Calculations on a Ta atom (bonded to 5 N, and to N of the surface) of intact adsorbed Ta(NMe2)5 on distorted, bare (100) slab of cubic TaN (coverage 0.65 per nm²) with r²SCAN+rVV10 (remark: the thin slab distorts; the surface is metastable, as it has a lower form; partly dissociated, with a bond stretched by over 18%) yield a smallest bond length d(Ta–N) of 2.02 angstrom, a Ta-N bond length (max) of 2.49 angstrom, a Ta–N bond length to the surface of 2.09 angstrom and a height above the topmost non-hydrogen atom of the adsorbate-free surface of 2.4 angstrom.